Formula & Space group & System & Theory & Remark & Result \\
\hline
FeRh$_{2}$Se$_{4}$ & C2/m & absolute temperature 300 K & r²SCAN & - & median speed (heat carriers along the worst direction) 1.2 km/s; median lifetime (heat carriers along the worst direction) 7.0 ps \\
CoCrSe$_{2}$ & Pmm2 & absolute temperature 300 K & r2SCAN+rVV10 & - & cubic forces at classical thermal displacements percent of harmonic 20; four phonon percent of heat carrying phonons scattering 9; tunnelling percent of conductivity 0.00 \\
CuInZrS$_{3}$ & Cmcm & negative charge carriers (e⁻) & r2SCAN+SOC & The undoped crystal's own electrons and holes change the coefficient by 10 μV/K or more up to 10¹⁸ per cm³ at 600 K and up to 10¹⁹ at 900 K, and the second set's often at heavier doping and lower temperature too. Those values hang on the gap, and on giving electrons and holes the same relaxation time. r2SCAN usually makes a gap too narrow. HSE06 gives these bands a gap of 1.14 eV & highest power factor over relaxation time (300 K) 17 ×10¹⁰ W/(m K² s); highest power factor over relaxation time (600 K) 34 ×10¹⁰ W/(m K² s); highest power factor over relaxation time (900 K) 50 ×10¹⁰ W/(m K² s) \\
Ba$_{2}$ScInS$_{5}$ & Cmc2$_{1}$ & - & r2SCAN+rVV10 and r2SCAN & - & strongest infrared line 214 cm-1; strongest infrared line's intensity 577 km/mol; total infrared intensity 3939 km/mol; highest polar longitudinal frequency 364 cm-1 \\
BaMg$_{2}$S$_{3}$ & Immm & - & r²SCAN & - & highest phonon frequency 418 cm-1; highest longitudinal phonon frequency at gamma 418 cm-1; mean phonon frequency 200 cm-1; Debye temperature of the mean phonon frequency 384 K; widest phonon gap 0 cm-1; zero point energy 37.2 meV/atom \\
β-YF$_{3}$ & - & absolute temperature 300 K & r²SCAN & - & lattice thermal conductivity 4.4 W/(m K); isotopically pure lattice thermal conductivity 4.4 W/(m K); lattice thermal conductivity in 100 nm grains 3.6 W/(m K); lattice thermal diffusivity 1.5 mm²/s; isochoric heat capacity 2.96 MJ/(m³ K); heat capacity weighted anharmonic linewidth percent of frequency 2.5 \\
Mg2ZnN2 & C2/m & - & r²SCAN & - & vibrational free energy (50 K) 67 meV/atom; vibrational free energy (100 K) 65 meV/atom; vibrational free energy (200 K) 57 meV/atom; vibrational free energy (298 K) 41 meV/atom; vibrational free energy (600 K) -43 meV/atom; vibrational free energy (1000 K) -210 meV/atom \\
Zn$_{3}$TeS$_{2}$ & Cc & absolute temperature 600 K & r²SCAN & - & cubic forces at classical thermal displacements percent of harmonic 30; four phonon percent of heat carrying phonons scattering 28; tunnelling percent of conductivity 3 \\